Relaxed structures from a DFT study of these cases:
- the reaction Hf* + THF(g) → Hf(THF)* at a top Hf atom (originally bonded to 6 F; already out on the surface, 6.3 Å from its lattice site) on fluorinated monoclinic HfO2(-111), with 18.3 F per nm²
- the reaction Hf(THF)* + 4 F* → Hf vacancy + HfF4(THF)(g) at a top Hf atom (originally bonded to 6 F; already out on the surface, 6.3 Å from its lattice site) on fluorinated monoclinic HfO2(-111), with 18.3 F per nm²
- the reaction Hf* + 4 F* → Hf vacancy + HfF4(g) at a top Hf atom (originally bonded to 6 F; already out on the surface, 6.3 Å from its lattice site) on fluorinated monoclinic HfO2(-111), with 18.3 F per nm²
- the reaction Hf* + 4 F* + THF(g) → Hf vacancy + HfF4(THF)(g) at a top Hf atom (originally bonded to 6 F; already out on the surface, 6.3 Å from its lattice site) on fluorinated monoclinic HfO2(-111), with 18.3 F per nm²
- a top Hf atom (originally bonded to 6 F; already out on the surface, 6.3 Å from its lattice site) carrying 1 THF on fluorinated monoclinic HfO2(-111), with 18.3 F per nm²

They can include metastable forms and reference structures, such as a clean host or a free molecule. Learned potentials proposed many of the starting structures, and made any amorphous part.

A slab (C4F48H8Hf36O49), relaxed in r2SCAN+rVV10 with the first 48 atoms held:
145
Lattice="11.8704 0 0 -4.9449 11.0328 0 0 0 30" pbc="T T F"
F 9.338 1.95 6.002
F 3.736 5.632 6
F -1.868 9.308 6
F 6.496 1.331 6.55
F 0.893 5.012 6.549
F 7.156 8.689 6.55
F 2.478 2.904 6.79
F 8.741 6.584 6.793
F 3.136 10.257 6.793
F -0.059 2.375 6.91
F 6.208 6.051 6.912
F 0.603 9.726 6.913
F 7.902 3.656 7.112
F 2.297 7.333 7.113
F -3.308 11.009 7.113
F 10.588 0.273 7.436
F 4.982 3.952 7.436
F -0.624 7.63 7.437
O 4.238 0.622 7.831
Hf 9.644 2.478 7.787
O -1.368 4.301 7.831
Hf 4.039 6.155 7.787
O 4.898 7.978 7.832
Hf -1.566 9.832 7.787
Hf 6.326 0.195 8.047
Hf 0.721 3.875 8.045
Hf 6.986 7.552 8.046
Hf 3.796 2.488 8.232
Hf -1.809 6.166 8.234
Hf 4.457 9.844 8.233
F 8.348 0.873 8.5
F 2.743 4.551 8.499
F -2.862 8.229 8.502
Hf 0.484 0.349 8.714
Hf 6.749 4.027 8.713
Hf 1.143 7.705 8.713
F 1.806 2.053 8.871
O 5.873 2.157 8.941
F 8.072 5.729 8.873
O 0.267 5.835 8.941
F 2.467 9.407 8.875
O 6.533 9.512 8.942
O -0.677 2.062 9.205
O 5.588 5.74 9.205
O -0.017 9.419 9.206
O 8.494 3.226 9.455
O 2.889 6.904 9.455
O -2.716 10.583 9.456
O 3.788 2.895 10.177
O -1.813 6.575 10.174
O 4.48 10.278 10.178
O 6.6 0.197 10.469
O 0.967 3.809 10.465
O 7.285 7.563 10.512
O 0.227 0.262 10.81
O 6.485 3.931 10.806
O 0.854 7.637 10.807
Hf 5.502 1.966 11.048
Hf -0.098 5.64 11.083
Hf 6.154 9.323 11.109
Hf -0.297 2.291 11.249
O 4.888 7.765 11.238
O 4.199 0.433 11.275
O -1.387 4.069 11.337
Hf 5.966 5.984 11.295
Hf 0.367 9.672 11.315
Hf 8.53 3.49 11.528
O 4.04 5.348 11.513
Hf 2.911 7.131 11.505
Hf -2.668 10.839 11.513
O 9.63 1.687 11.574
O -1.583 9.044 11.567
Hf 8.364 0.1 11.735
Hf -2.855 7.46 11.748
Hf 2.724 3.831 11.756
O 7.999 5.531 12.038
O 2.414 9.223 11.985
O 1.737 1.838 12.109
O 1.656 5.587 12.113
O 7.211 1.889 12.301
O -3.964 9.29 12.367
O 4.516 2.913 12.616
O -1.178 6.499 12.631
O 5.132 10.219 12.659
F -0.279 2.44 13.358
O 5.885 6.119 13.388
O 0.444 10.032 13.371
O 3.415 7.472 13.525
O 8.691 3.626 13.636
O -2.277 10.982 13.652
O 2.43 3.654 13.886
O -3.235 7.295 13.877
O 3.102 11.025 13.915
F 0.797 7.489 14.007
Hf 7.673 5.361 14.145
Hf 2.152 9.064 14.069
Hf 1.451 1.659 14.201
F 0.099 4.977 14.265
F 6.139 8.625 14.428
O 0.212 0.053 14.456
Hf 7.713 2.044 14.476
Hf 4.525 3.249 14.518
F 5.601 1.322 14.583
Hf -1.113 6.764 14.593
Hf -3.507 9.313 14.553
O 6.448 3.709 14.676
Hf 5.179 10.602 14.667
F 9.74 1.53 14.965
Hf 4.728 6.895 14.971
O -1.479 8.708 14.986
Hf -0.668 10.589 15.135
F 3.323 1.779 15.338
O 3.985 5.029 15.277
F 3.812 9.122 15.34
F 9.388 5.487 15.441
Hf 1.788 5.024 15.492
F 0.937 2.912 15.713
F 6.65 6.127 15.74
F 1.101 9.535 15.74
F 2.601 6.918 15.815
F -2.647 10.625 15.991
F 0.153 6.278 16.194
F 7.752 8.552 16.299
F 7.57 1.84 16.363
F 5.671 10.204 16.563
F 5.126 7.699 16.776
F 4.693 0.251 16.855
F 2.1 4.527 17.272
H 5.661 4.216 17.543
H 7.599 5.604 18.034
Hf 6.535 8.713 18.156
H 3.994 6.352 18.406
F -4.569 10.41 18.53
C 5.956 4.245 18.599
C 6.885 5.417 18.832
H 6.411 3.288 18.853
O 5.995 6.565 18.915
F 8.126 7.915 18.858
H 3.846 4.096 19.213
C 4.645 6.116 19.25
F 5.063 9.023 19.322
C 4.764 4.619 19.478
H 7.426 5.332 19.778
H 4.315 6.684 20.118
H 4.994 4.404 20.524

A slab (C4F48H8Hf36O49), relaxed in r2SCAN+rVV10 with the first 48 atoms held:
145
Lattice="11.8704 0 0 -4.9449 11.0328 0 0 0 30" pbc="T T F"
F 9.338 1.95 6.002
F 3.736 5.632 6
F -1.868 9.308 6
F 6.496 1.331 6.55
F 0.893 5.012 6.549
F 7.156 8.689 6.55
F 2.478 2.904 6.79
F 8.741 6.584 6.793
F 3.136 10.257 6.793
F -0.059 2.375 6.91
F 6.208 6.051 6.912
F 0.603 9.726 6.913
F 7.902 3.656 7.112
F 2.297 7.333 7.113
F -3.308 11.009 7.113
F 10.588 0.273 7.436
F 4.982 3.952 7.436
F -0.624 7.63 7.437
O 4.238 0.622 7.831
Hf 9.644 2.478 7.787
O -1.368 4.301 7.831
Hf 4.039 6.155 7.787
O 4.898 7.978 7.832
Hf -1.566 9.832 7.787
Hf 6.326 0.195 8.047
Hf 0.721 3.875 8.045
Hf 6.986 7.552 8.046
Hf 3.796 2.488 8.232
Hf -1.809 6.166 8.234
Hf 4.457 9.844 8.233
F 8.348 0.873 8.5
F 2.743 4.551 8.499
F -2.862 8.229 8.502
Hf 0.484 0.349 8.714
Hf 6.749 4.027 8.713
Hf 1.143 7.705 8.713
F 1.806 2.053 8.871
O 5.873 2.157 8.941
F 8.072 5.729 8.873
O 0.267 5.835 8.941
F 2.467 9.407 8.875
O 6.533 9.512 8.942
O -0.677 2.062 9.205
O 5.588 5.74 9.205
O -0.017 9.419 9.206
O 8.494 3.226 9.455
O 2.889 6.904 9.455
O -2.716 10.583 9.456
O 3.787 2.896 10.177
O -1.813 6.576 10.175
O 4.481 10.279 10.175
O 6.599 0.196 10.466
O 0.966 3.809 10.466
O 7.286 7.561 10.509
O 0.226 0.262 10.81
O 6.486 3.932 10.807
O 0.854 7.637 10.807
Hf 5.5 1.967 11.047
Hf -0.099 5.641 11.082
Hf 6.159 9.319 11.1
Hf -0.297 2.291 11.249
O 4.889 7.765 11.236
O 4.2 0.432 11.276
O -1.388 4.07 11.335
Hf 5.965 5.983 11.299
Hf 0.367 9.67 11.316
Hf 8.53 3.493 11.529
O 4.038 5.347 11.512
Hf 2.913 7.13 11.509
Hf -2.669 10.838 11.513
O 9.629 1.687 11.577
O -1.583 9.043 11.568
Hf 8.358 0.1 11.724
Hf 2.722 3.831 11.758
Hf -2.857 7.46 11.75
O 7.997 5.535 12.042
O 2.416 9.221 11.986
O 1.74 1.837 12.107
O 1.655 5.588 12.116
O 7.209 1.887 12.299
O -3.968 9.287 12.366
O 4.518 2.916 12.618
O -1.18 6.499 12.631
O 5.132 10.216 12.645
F -0.269 2.451 13.355
O 5.877 6.117 13.393
O 0.449 10.028 13.37
O 3.425 7.474 13.533
O 8.682 3.629 13.635
O -2.273 10.978 13.647
O 2.43 3.655 13.889
O -3.235 7.302 13.884
O 3.104 11.021 13.906
F 0.797 7.491 14.005
Hf 2.16 9.059 14.073
Hf 1.457 1.658 14.201
Hf 7.667 5.366 14.152
F 0.099 4.981 14.274
O 0.209 0.056 14.437
F 6.135 8.634 14.448
Hf 7.709 2.043 14.47
Hf 4.525 3.257 14.52
F 5.602 1.321 14.582
Hf -1.115 6.768 14.592
Hf -3.512 9.317 14.563
Hf 5.172 10.61 14.63
O 6.449 3.706 14.694
F 9.746 1.539 14.929
Hf 4.731 6.894 15.003
O -1.483 8.713 15.004
Hf -0.665 10.589 15.125
F 3.334 1.781 15.337
O 3.978 5.03 15.288
F 3.83 9.129 15.35
F 9.394 5.485 15.434
Hf 1.787 5.031 15.497
F 0.935 2.896 15.714
F 6.644 6.144 15.731
F 1.107 9.538 15.738
F 2.594 6.926 15.813
F -2.649 10.654 15.978
F 0.145 6.295 16.198
F 7.727 8.621 16.325
F 7.59 1.782 16.35
F 5.671 10.288 16.557
F 5.106 7.664 16.836
F 4.678 0.22 16.864
F 2.051 4.523 17.278
Hf 6.405 8.906 18.134
F -4.26 10.387 18.331
F 7.189 7.192 18.497
F 4.705 9.339 18.891
H -2.423 9.949 20.17
H -3.411 7.735 20.277
O 6.8 8.947 20.371
H 5.797 10.744 20.47
H 1.071 0.651 20.612
C 8.057 8.494 20.941
C -2.978 9.756 21.086
C 6.498 10.182 21.079
C -4.025 10.869 21.317
H 7.82 8.044 21.91
H -2.267 9.668 21.907
H 6.009 9.895 22.014
H 0.967 0.241 22.328
